## NaLiMo2O6 (R32)
PBE results
remark: doubtful: it includes the strain energy of another functional's geometry
enthalpy of mixing ΔH_mix from the R-3c end members NaMoO3 and LiMoO3: 20.11 meV per atom